Calculated properties

Crystal	Case	Theory	Remark	C_Q (e²qQ/h) of ¹⁷O [MHz]
amorphous In-Ga-Zn oxide (In:Ga:Zn = 5:1:6)	O atom (bonded to 3 In; 3.99 Å from the defect) at interstitial H (charge -1; as a hydroxyl; nearest metals Zn at 2.2 Å, Zn at 2.4 Å, In at 2.5 Å, Zn at 2.7 Å and In at 2.7 Å)	HSE06 on r2SCAN geometries	such values missed their lab check; a learned potential made the glass; it may ionize in a larger cell; metals trap two of the electrons, and in HSE06 such forms are almost never as stable as charge +1	5.72
amorphous indium-gallium oxide (3:1 In:Ga)	O atom (bonded to 3 In and 1 Ga; 3.26 Å from the defect) at interstitial H (charge +1; as a hydroxyl; nearest metals In at 2.4 Å, In at 2.6 Å, In at 2.6 Å, In at 2.8 Å and In at 2.9 Å)	LAK on r2SCAN geometries	such values missed their lab check; a learned potential made the glass	-2.18